Computed values

compound & system & functional & remark & height of O above the clean surface's top atoms [Å] & distance from O to the nearest Si [Å] & Bader charge of O [e] \\
\hline
O adatom on the Si-terminated PtSi(011) surface & axis convention b < a < c, θ(O) = 1.3 nm⁻², most favourable site & rev-vdW-DF2 & metastable, as a structure with a displaced host atom lies lower & 1.56 & 1.56 & -1.29 \\